Calculated properties

According to r²SCAN+rVV10, PuSnOSe$_{2}$ (P4/nmm) has a magnetic moment per atom of 0.9 μ_B/atom.

At the r²SCAN level, YRuO3 (Pnma) shows a magnetic moment per atom of 0.0 μ_B/atom.

According to r²SCAN+U, TiTaO4 (Cmmm) has a magnetic moment per atom of 0.0 μ_B/atom.

According to r²SCAN+rVV10, BiUSe4 (C2/m) has a magnetic moment per atom of 0.0 μ_B/atom.